DFT (PBEsol) gives the (114) surface of tetragonal CaGe2 (space group I41/amd, tetragonal) a specific surface energy of 0.60 J/m2.
r2SCAN meta-GGA gives the (111) surface of Ni2Al3Ge (space group Pn-3m) (no spin) a specific surface energy of 1.47 J/m2.
r2SCAN meta-GGA gives the (101) surface of ZnBe4Se5 (space group I-4m2) a specific surface energy of 0.63 J/m2.
r2SCAN meta-GGA gives the (10-3) surface of monoclinic Cu4AlSi (space group P21/m, monoclinic) a specific surface energy of 1.13 J/m2.
r²SCAN+rVV10 predicts that the (10-17) surface of rhombohedral K4BeSb2 (space group R-3m, rhombohedral) has a specific surface energy of 0.30 J/m2.
r2SCAN meta-GGA predicts that the (101) surface of tetragonal FePd (space group P4/nmm, tetragonal) has a specific surface energy of 1.88 J/m2.
r2SCAN meta-GGA predicts that the (101) surface of tetragonal CdP2 has a specific surface energy of 0.72 J/m2.
r²SCAN+rVV10 gives the (211) surface of cubic Cs3In5Cl12 (space group Im-3m, cubic) (remark: perhaps lowered by a distortion) a specific surface energy of 0.16 J/m2.
r2SCAN meta-GGA predicts that the (112) surface of D022 TaAl3 has a specific surface energy of 1.80 J/m2.
r2SCAN meta-GGA predicts that the (100) surface of monoclinic RbBa3O2 (space group P21/m, monoclinic) has a specific surface energy of 0.13 J/m2.
r2SCAN meta-GGA predicts that the (10-11) surface of hexagonal Hf2Mo3Si (space group P63/mmc, hexagonal) has a specific surface energy of 2.56 J/m2.
r2SCAN meta-GGA predicts that the (01-12) surface of SrPbHg6Ti8O24 (space group R-3) has a specific surface energy of 1.03 J/m2.